Calculated properties

HSE06 ΔSCF on r2SCAN+rVV10 geometries gives a surface Hf atom (bonded to 6 O and H; 1.9 Å below the adsorbate-free surface's top heavy atom) beside intact adsorbed B2H6 on hydroxylated monoclinic HfO2(-111), with 2.3 terminal OH and 2.3 bridging OH per nm² (coverage 0.76 per nm²) (remark: its lab check passed, but had no case like this; at best metastable, as a reacted form is lower; less sure for a transition metal in a compound) a Hf 4f7/2 CLS relative to the substrate component of 0.20 eV.
r2SCAN-D4//ωB97X-D3(BJ) gives the gas-phase dissociative electron attachment e⁻ + GaH2Ph → GaH2 + Ph⁻ (remark: not checked against measurements) a thermodynamic threshold (T = 0 K) of 2.60 eV.
r2SCAN predicts that a free-standing (100) slab, 1.16 nm thick, of Ir [#225] (slab of 6 atomic layers, ordered Cl adlayer (6.7 atoms/nm²) on the top surface) has a DOS at EF per conductor atom of 0.863 states/(eV atom).
r2SCAN gives an H atom (neighbours Ga at 1.56 Å (which has 3 O), Ga at 2.12 Å (4 O); nearest O at 2.34 and 2.35 Å) at interstitial H (charge -1; as H on metal; nearest metals Ga at 1.6 Å, Ga at 2.1 Å, Ga at 3.1 Å, In at 3.2 Å and In at 3.2 Å) in a-In–Ga–Zn–O with cation ratio In:Ga:Zn = 3:1:1 (remark: such values missed their lab check, which had only other elements; a learned potential made the glass; usually not the lowest form at this charge) a ²H quadrupole coupling C_Q (eQV_zz/h) of 0.083 MHz and an electric-field-gradient (EFG) asymmetry η of 0.11.